First-principles data

titanium monocarbide (TiC) (space group Fm$\bar{3}$m, #225), In solute, Δμ$_{i}$ ≤ 0 and vacancy E$_{f}$ ≥ 0 as the only bounds on the rich limits, no limits from other compounds
functional: optB86b-vdW on r²SCAN geometries
remark: the same calculation in r2SCAN missed its lab check
Q (V_C mechanism, equilibrium, Ti-rich, from the most stable site): 2.98 eV
activation energy for C-vacancy-mediated diffusion at equilibrium under C-rich conditions, referenced to the most stable site: 4.81 eV

t-phase ZrO$_{2}$ (P42/nmc) with 12.5% Al (cation-site basis) and 3.12% compensating O vacancies (O-site basis), in-plane cell vectors of the polar phase's (111) plane scaled by -2% biaxial strain, own orientation of lowest energy, one special quasi-random Zr$_{28}$Al$_{4}$O$_{62}$ cell
functional: r²SCAN+rVV10
remark: the tetragonal cell is distorted, and is tetragonal only on average
calculated density: 5.767 g/cm3
effective phonon frequency of the polar modes: 285 cm⁻¹

amorphous In-Ga-O with In:Ga = 1:5, O atom (bonded to 3 Ga; 1.75 Å from the defect) at interstitial H (charge -1; as a hydroxyl; nearest metals Ga at 2.2 Å, Ga at 2.3 Å, Ga at 2.3 Å, Ga at 2.6 Å and Ga at 2.7 Å)
functional: LAK on r²SCAN geometries
remark: such values missed their lab check; a learned potential made the glass; metals trap two of the electrons, and in HSE06 such forms are almost never as stable as charge +1; includes a lasting rearrangement of the glass
¹⁷O quadrupole coupling constant (C_Q): 4.21 MHz

(Zn, Ti) co-doped layered hexagonal Al$_{0.67}$Sc$_{0.33}$N with 8.33% Zn and 8.33% Ti on the cation sites, layers held flat, no applied stress, one SQS realization with cell contents Al$_{24}$Sc$_{16}$Ti$_{4}$Zn$_{4}$N$_{48}$
functional: r²SCAN+rVV10
remark: not checked against measurements
a-axis lattice parameter: 3.454 Å
cell length c: 4.330 Å

reaction Ni(dmap)2* → Ni(dmap)* + dmap* on Ni/Si-terminated NiSi(111) precovered with 1.3 dmap per nm², 1.54 nm² cell, dmap: 1-dimethylamino-2-propoxide
functional: harmonic transition-state theory on RPBE//rev-vdW-DF2
remark: an earlier saddle may be higher; may be too fast, as any rise to the separated fragments isn't counted
log10 of the rate constant of the forward reaction in s⁻¹ at 200 °C: 6.7
log10 of the rate constant of the forward reaction in s⁻¹ at 300 °C: 7.7
log10 of the rate constant of the forward reaction in s⁻¹ at 400 °C: 8.4
decadic logarithm of the reactive sticking coefficient at 300 °C in the absence of blocking by the layer: 0.0

gaseous Mn(CO)2(NH3), name: amminedicarbonylmanganese
functional: ωB97M-V//ωB97X-D3(BJ)
remark: not checked against measurements; spin-contaminated
AIE: 5.30 eV

the reaction Al(N(CH3)2)I* → AlI* + N(CH3)2* on Al-terminated D023-ZrAl3(110)
functional: harmonic transition-state theory on r²SCAN+rVV10//rev-vdW-DF2
remark: the same calculation in rev-vdW-DF2 missed its lab check on barriers
log10 of the rate constant of the forward reaction in s⁻¹ at 200 °C: 3.0
log10 of the rate constant of the forward reaction in s⁻¹ at 300 °C: 4.8
log10 of the rate constant of the forward reaction in s⁻¹ at 400 °C: 6.1
log10(k$_{rev}$/s⁻¹) at 300 °C, per site at unit coverages: 5.6

an As dangling bond (backed by one As, one Ga and one In) with S in place of the As near the interface of Al2O3 on As-terminated In0.5Ga0.5As(001), 1.3 Å into the In0.5Ga0.5As from interface 2, the lower As-terminated (001) face of In0.5Ga0.5As against Al2O3
functional: DFT-r2SCAN
remark: one site in one model; one charge is only metastable; the same calculation in HSE06 missed its lab check
thermodynamic charge-state transition energy (0/-1) from the valence band top of In$_{0.5}$Ga$_{0.5}$As: 0.52 eV
thermodynamic charge-state transition energy (0/-2) from the valence band top of In$_{0.5}$Ga$_{0.5}$As: 0.46 eV
thermodynamic charge-state transition energy (-1/-2) from the valence band top of In$_{0.5}$Ga$_{0.5}$As: 0.40 eV